Simulation summary

Task: estimate the PBEsol result for monoclinic Al2GaInP2Sb2 [P2] (+1.2% biaxial strain in the (001) plane).
Answer: V/N 25.9 Å³/atom

Q: What does r2SCAN+rVV10 give for rhombohedral Mo3Fe3Ge2 [R32] (remark: doubtful: it includes the strain energy of another functional's geometry)?
A: The formation energy from the elements is 0.11 eV per atom.

Task: estimate the r²SCAN result for K2CdSnS4 [I-42m] (at 6 GPa).
Answer: lattice parameter a 7.340 Å, unit cell dimension c 6.539 Å, crystal density 4.125 g/cc, avg. NN distance r_NN 2.591 Å, shortest Sn nearest-neighbour distance 2.397 Å and longest Sn bond length in the first coordination shell 2.397 Å
Experiment gives K2CdSnS4 (monoclinic) at ambient pressure a density of 3.209 g/cm³ (X-ray density).

Task: estimate the r²SCAN result for trigonal Hf3C2N [P-3m1].
Answer: crystal density 12.99 g/cc, avg. NN distance r_NN 2.281 Å, lattice parameter a 3.258 Å, unit cell dimension c 7.978 Å and average distance from the Hf site to its 6 nearest neighbors 2.304 Å

Q: What does HSE06 give for cubic Hf3N4 (-3% uniaxial strain along [110])?
A: The computed energy gap is 1.87 eV.
As measured, unstrained Hf3N4 (cubic Th3P4 type, I-43d) has a band gap of 1.8 eV (nearly direct; spectroscopy combined with theory, soft X-ray spectroscopy).

Task: estimate the PBEsol result for tetragonal IrRu [P4/mmm].
Answer: Θ_D (elastic) 512.5 K

Task: estimate the r2SCAN+D3(BJ) result for monoclinic AsSeF [P21/m].
Answer: average distance from the F site to its 3 nearest neighbors 2.443 Å

Q: What does LDA give for GeBi2S4 [R-3m] (at 1.5 GPa) (remark: without LO-TO splitting)?
A: The highest Γ-point phonon frequency is 281 cm⁻¹.

Q: What does r²SCAN give for cubic BeTe [F-43m] (+1.12% shear strain between [110] and [001])?
A: The avg. NN distance r_NN is 2.445 Å, the shortest Te nearest-neighbour distance is 2.445 Å and the longest Te bond length in the first coordination shell is 2.459 Å.

Q: What does PBEsol give for Ga2AlP2As [Cm] (+0.8% uniaxial strain along [100]) (remark: without LO-TO splitting)?
A: The highest Γ-point phonon frequency is 428 cm⁻¹.

Task: estimate the HSEsol result for hexagonal TiN [P63/mmc] (started as P63/mmc) (remark: doubtful: it includes the strain energy of another functional's geometry).
Answer: E − E_rocksalt 157.6 meV/atom

Task: estimate the PBEsol result for full-Heusler Co2FeGe (+0.8% uniaxial strain along [111]) (remark: without LO-TO splitting).
Answer: highest Γ-point phonon frequency 254 cm⁻¹

Task: estimate the WC result for trigonal ZnBeSe2 [P3m1] (-4.5% uniaxial strain along [0001]).
Answer: V/N 19.2 Å³/atom

Task: estimate the PBEsol result for cubic GaCoMn2 [F-43m] (+3.6% biaxial strain in the (001) plane, other dimensions held) (remark: doubtful).
Answer: average DOS within approximately ±0.2 eV of the Fermi level 0.357 states/eV per atom, ⟨v_F⟩ 1.660 10⁵ m/s, near-E_F spin polarization 66.92 %, maximum site-projected spin moment 2.862 Bohr magnetons, strain energy 33.20 meV/atom and avg. in-plane stress (+ = tension) 11.77 GPa

Q: What does LDA give for cubic Ag2NiRu [Fm-3m]?
A: The net magnetic moment μ is 0.56 μ_B/atom.

Q: What does BEEF-vdW give for tetragonal Pd2RuFeTi8 [I4/mmm]?
A: The V/N is 15.5 Å³/atom.